Crystal	System	Functional	Remark	Strongest-binding-site segregation energy, relative to the most stable site in bulk Rh (negative if bound) [eV]
W at the Σ3 (112)[1-10] symmetric tilt grain boundary in fcc Rh	1.41 solute atoms per nm²	RPBE	the same calculation in r2SCAN missed its lab check; the solute's site lies off the boundary plane	0.06